a-InGaZnO (In:Ga:Zn = 3:1:2), O atom (bonded to 2 In and 1 Zn at 1.98 to 2.21 Å), quenched, defect-free, sample ID 1; LAK on r²SCAN geometries (remark: such values missed their lab check; a learned potential made the glass); quadrupole coupling C_Q of ¹⁷O 3.44 MHz
gas-phase reaction [BCl2(OH)]2 → 2 BCl2(OH); ωB97M-V//PBE0-D3(BJ) (remark: not checked against measurements; the dimer is a loose pair); dissociation enthalpy at 298 K 21.5 kJ/mol; Gibbs energy of reaction at 298 K and 1 bar -23 kJ/mol; Gibbs energy of reaction at 500 K and 1 bar -58 kJ/mol; Gibbs energy of reaction at 700 K and 1 bar -93 kJ/mol
fcc Ca, r2SCAN-relaxed structure; PBEsol + Boltzmann transport with a constant mean free path (remark: the same calculation in r2SCAN missed its lab check); ordinary weak-field Hall coefficient at 295 K (negative if electron-like) -0.348 ×10⁻¹⁰ m³/C
amorphous SiO₂ with 4.1×10¹⁴ OH/cm², AlCl3 adsorbed on a full inhibitor layer of (dimethylamino)trimethylsilane (bound by SiMe3(NMe2) + H* → SiC3H9* + C2H7N; 2.8 per nm²), less one molecule per cell,, in-plane cell area 1.45 nm²; transition-state theory on HSE06-D3(BJ)//r²SCAN+rVV10 (remark: not checked against measurements; one patch of a glass that a learned potential made; the slab has a lower form; with estimated vibrations); Arrhenius activation energy of molecular desorption (250 °C) 1.56 eV; log10 of the rate constant of molecular desorption in s⁻¹ (150 °C) -0.4; log10 of the rate constant of molecular desorption in s⁻¹ (250 °C) 3.1; log10 of the rate constant of molecular desorption in s⁻¹ (350 °C) 5.5